Simulation summary

* initially bare Si0.5Ge0.5(100), with buckled dimers (p(2×2)), after adsorbing 4.9 HCl per nm², periodic surface cell, 1.23 nm² in area: r²SCAN+rVV10 (remark: a rebuilt layer, which a real surface needn't reach; from a provisional projection; one random arrangement of the alloy) mean ICOHP of the intact back bonds to Ge, Si before the modification (surface Ge bonded to 1 H of the added atoms) -4.68 eV, mean ICOHP of the intact back bonds to Ge, Si after the modification (surface Ge bonded to 1 H of the added atoms) -5.24 eV